{"compound": "NaAgCuF4", "space_group": "Pc", "system": "[010]–[001] shear strain: +4.5%", "method": "PBEsol+U", "net moment [μB/atom]": 0.14}
{"compound": "GaBAsSb", "space_group": "P3m1", "method": "PBEsol", "density of states within about 0.2 eV of the Fermi level [states/eV per atom]": 0.406, "mean Fermi velocity [10⁵ m/s]": 8.395}
{"compound": "InAlS3", "space_group": "R-3c", "method": "MACE-MPA-0 (machine-learned potential)", "energy of formation [eV/atom]": -0.67}
{"compound": "Pb2OSe", "space_group": "P-4m2", "method": "r2SCANh", "calculated smallest direct gap [eV]": 0.737}
{"compound": "Heusler TiAlRu2", "method": "PBE", "volume [Å³/atom]": 14.1}
{"compound": "Mo2S3Se", "system": "two-dimensional (2D) nanosheet", "method": "r2SCAN", "mean electron mass [m_e]": 0.45}
{"compound": "Cs4Au6S5", "space_group": "P31m", "system": "uniaxially strained by -0.5% along [11-20]", "method": "HSE06@PBE", "calculated smallest direct gap [eV]": 3.159}
{"compound": "HfVSe4", "system": "two-dimensional (2D) nanosheet, keeping the HfVS4 lattice", "method": "PBEsol", "density of states within about 0.2 eV of the Fermi level [states/eV per atom]": 0.538, "spin polarisation near the Fermi level [%]": 36.33, "largest spin moment on one atom [μB]": 0.821}
{"compound": "Cs2PbTe3", "space_group": "Cmcm", "method": "PBE", "density of states within about 0.4 eV of the Fermi level [states/eV per atom]": 0.331}
{"compound": "MnRu2Co", "space_group": "P3m1", "method": "PET-OMat-S (machine-learned potential)", "energy of formation [eV/atom]": 0.09}
{"compound": "RuZr2N3", "space_group": "P-3m1", "method": "PET-OMAD-S (machine-learned potential)", "remark": "without LO-TO splitting", "top optical phonon [cm-1]": 578}
{"compound": "NiPtAgAl", "space_group": "F-43m", "method": "PBEsol", "density [g/cm³]": 11.53, "mean distance to the nearest neighbour [Å]": 2.629, "lattice constant a [Å]": 6.072, "mean distance from the Ni site to its 8 nearest neighbours [Å]": 2.629}